First-principles data

* β-Si$_{3}$N$_{4}$(0001) surface with 6.0 F atoms and 6.0 NH groups per nm², etch step (*N)2(*NH)SiF + FNO(g) → (*N)2SiF2 + *NH(NO) (FNO breaking the Si-N back bond (to *NH)), supercell cross-section 1.50 nm²: transition-state theory on HSE06-D3(BJ)//r2SCAN+rVV10 with a ωB97M-V cluster correction (remark: r2SCAN+rVV10 missed its lab check on barriers; a lower path may exist; this method's largest rise lies between other states) log₁₀ of the barrier-crossing rate (s⁻¹ per free site) from the gas phase at 25 °C and 1 Torr -17.1, log₁₀ of the barrier-crossing rate (s⁻¹ per free site) from the gas phase at 250 °C and 1 Torr -9.7, log₁₀ of the barrier-crossing rate (s⁻¹ per free site) from the gas phase at 600 °C and 1 Torr -5.6, common logarithm of the rate coefficient in s⁻¹ for crossing the barrier from the adsorbed state at 25 °C -10.3, common logarithm of the rate coefficient in s⁻¹ for crossing the barrier from the adsorbed state at 250 °C -1.5, common logarithm of the rate coefficient in s⁻¹ for crossing the barrier from the adsorbed state at 600 °C 3.1
* Ge(111) with a monolayer of H (one on each outermost Ge atom), etch step (*Ge)GeH2(OH) + HF(g) → *GeH + GeH2F(OH)(g) (HF breaking the last Ge-Ge back bond), supercell cross-section 1.25 nm²: transition-state theory on RPBE//r2SCAN+rVV10 (remark: r2SCAN+rVV10 missed its lab check on barriers) log₁₀ of the barrier-crossing rate (s⁻¹ per free site) from the gas phase at 25 °C and 1 Torr -24.4, log₁₀ of the barrier-crossing rate (s⁻¹ per free site) from the gas phase at 250 °C and 1 Torr -12.7, log₁₀ of the barrier-crossing rate (s⁻¹ per free site) from the gas phase at 600 °C and 1 Torr -6.4, common logarithm of the rate coefficient in s⁻¹ for crossing the barrier from the adsorbed state at 25 °C -19.0, common logarithm of the rate coefficient in s⁻¹ for crossing the barrier from the adsorbed state at 250 °C -5.6
* non-crystalline SiO$_{2}$ bearing 4.1 fluorine atoms per nm², etch step (*O)3SiF + HCl(g) → (*O)2SiClF + *OH (HCl breaking the Si-O back bond), reacting Si: initial d(Si-F) = 1.56 Å, d(Si-O) = 1.61, 1.62, 1.64 Å, 1.64 Å bond broken, 1.45 nm² supercell: transition-state theory on r2SCAN+rVV10 (remark: this method missed its lab check on barriers; one patch of a glass that a learned potential made; one site of one small amorphous model; the surface is metastable, as it has a lower form) log₁₀ of the barrier-crossing rate (s⁻¹ per free site) from the gas phase at 25 °C and 1 Torr -18.9, log₁₀ of the barrier-crossing rate (s⁻¹ per free site) from the gas phase at 250 °C and 1 Torr -9.8, log₁₀ of the barrier-crossing rate (s⁻¹ per free site) from the gas phase at 600 °C and 1 Torr -4.9, common logarithm of the rate coefficient in s⁻¹ for crossing the barrier from the adsorbed state at 25 °C -14.2, common logarithm of the rate coefficient in s⁻¹ for crossing the barrier from the adsorbed state at 250 °C -3.5, common logarithm of the rate coefficient in s⁻¹ for crossing the barrier from the adsorbed state at 600 °C 2.2
* (001) surface of SnF$_{4}$, ligand transfer F* + SiCl3(CH3) → Cl* + SiFCl2(CH3), which hands Cl to a top Sn atom (originally bonded to 6 F), 1.65 nm^2 surface supercell: transition-state theory on r2SCAN+rVV10 (remark: this method missed its lab check on barriers) log10 r (r in s⁻¹ per free site) from the gas phase at 1 Torr, 150 °C -6.5, log10 r (r in s⁻¹ per free site) from the gas phase at 1 Torr, 250 °C -5.3, log10 r (r in s⁻¹ per free site) from the gas phase at 1 Torr, 350 °C -4.4, log10 of the unimolecular rate constant in s⁻¹ at 150 °C, adsorbed state to transition state 1.1, log10 of the unimolecular rate constant in s⁻¹ at 250 °C, adsorbed state to transition state 3.1, log10 of the unimolecular rate constant in s⁻¹ at 350 °C, adsorbed state to transition state 4.4